crystal & space group & system & method & remark & isotropic ⁶⁹Ga hyperfine coupling a [MHz] & axial ⁶⁹Ga hyperfine coupling b (A∥ = a + 2b) [MHz] \\
\hline
wurtzite GaN & P63mc & Mn on Ga's site next to a vacancy of Ga, charge +1, spin 2, about C1 symmetry, nucleus: Ga with 4 N at 1.92 to 1.95 Å, 5.57 Å from the atom with the most spin & DD-PBE0 on HSE06 geometries & a state with opposed spins is lower; the ground state is unsure; the isotropic part lacks core polarization & -23.6 & -0.21 \\